First-principles data

Within r²SCAN, Mg2Zn4Ga5 in Immm is found to have an interband ε2 (3 eV) of 9.2 and an interband ε2 (5 eV) of 1.7.
Y<sub>4</sub>Sb<sub>2</sub>PS in P2/m was studied in r²SCAN+rVV10, where its interband ε2 (0.5 eV) equals 1.5, its interband ε2 (0.75 eV) equals 0.54, its interband ε2 (1 eV) equals 3.2, its interband ε2 (1.25 eV) equals 5.1, its interband ε2 (1.5 eV) equals 6.6 and its interband ε2 (2 eV) equals 8.0.
Within r²SCAN, LaTa<sub>4</sub>Ge<sub>2</sub> in Cmmm is found to have an interband ε2 (3 eV) of 15 and an interband ε2 (5 eV) of 13.
Ba<sub>2</sub>Au<sub>3</sub>Sb in Fmmm was studied in r²SCAN, where its interband ε2 (3 eV) equals 7.3 and its interband ε2 (5 eV) equals 7.2.
Zr<sub>2</sub>Mo in C2/m was studied in r²SCAN, where its interband ε2 (0.5 eV) equals 80, its interband ε2 (0.75 eV) equals 64, its interband ε2 (1 eV) equals 40, its interband ε2 (1.25 eV) equals 28, its interband ε2 (1.5 eV) equals 23 and its interband ε2 (2 eV) equals 21.
Pu<sub>5</sub>Ir<sub>3</sub> in I4/mcm was studied in r²SCAN, where its interband ε2 (3 eV) equals 19 and its interband ε2 (5 eV) equals 11.
SrSn5 in Immm was studied in r²SCAN, where its interband ε2 (3 eV) equals 9.8 and its interband ε2 (5 eV) equals 5.3.
Within r²SCAN, PdGa<sub>4</sub> in P-42<sub>1</sub>c is found to have an interband ε2 (0.5 eV) of 115, an interband ε2 (0.75 eV) of 82, an interband ε2 (1 eV) of 64, an interband ε2 (1.25 eV) of 49, an interband ε2 (1.5 eV) of 39 and an interband ε2 (2 eV) of 29.